DFT results

[HSE06 hybrid DFT] trigonal SeSiZn (P3m1): E_form = 0.12 eV/atom
[PET-OMat-S (machine-learned potential)] SrCaNI (R3m): E_form = -1.20 eV/atom
[DFT (PBEsol)] monoclinic Cd6S2SeTe3 (C2/m): E_form = -0.35 eV/atom
[PBEsol+D3] BaAgSn6 (P4/mmm) (remark: doubtful: it includes the strain energy of another functional's geometry): E_form = -0.20 eV/atom
[r2SCAN meta-GGA] orthorhombic N2Sc8Si3Sn (Amm2): E_form = -1.13 eV/atom
[PET-OMat-S (machine-learned potential)] tetragonal CaS2Sn (P4/mmm): E_form = -1.28 eV/atom
[DFT-LDA] spinel tricobalt tetraselenide (Fd-3m) (remark: doubtful: it includes the strain energy of another functional's geometry): E_form = -0.35 eV/atom [measured: Co0.75Se (alloy): formation enthalpy = -54.5 kJ/mol (298.15 K, recalculated from high-temperature measurements)]
[DFT (PBEsol)] orthorhombic beryllium silicon nitride (Pca2_1): E_form = -1.19 eV/atom
[DFT (PBEsol)] orthorhombic scandia (Pbca): E_form = -3.59 eV/atom [measured: Sc2O3 (Ia-3): formation enthalpy = -455.4 kcal/mol (298 K)]
[r2SCAN meta-GGA] monoclinic Cd3Cu3S3Se2Te (Cm): E_form = -0.44 eV/atom
[PET-MAD-S 1.6 (machine-learned potential)] monoclinic ClFH4K6 (C2/m): E_form = -1.04 eV/atom
[DFT-LDA] trigonal Mo3S4Te2 (P3m1) (remark: doubtful: it includes the strain energy of another functional's geometry): E_form = -0.76 eV/atom